Computed values

## trigonal CuInS₂ (#156)
DFT-PBEsol results
energy per atom referenced to the I-42d structure: 74.86 meV atom⁻¹

## trigonal AgAlS₂ (#156)
DFT (r2SCAN) results
energy per atom referenced to the I-42d structure: 73.86 meV atom⁻¹